[TPSS] Ti4HfN5 (R-3m, No. 166), O-for-N substitution (O_N) (site 2 of 3), 20% O: average DOS within approximately ±0.4 eV of the Fermi level = 0.434 states/eV per atom
[PET-OMAD-S (machine-learned potential)] TiC (P63/mmc), (0001) surface, 17.2 Å film: surface energy σ = 1.92 J/m²; vs observed: TiC (Fm-3m): mean surface energy = 1.19 J/m² (face)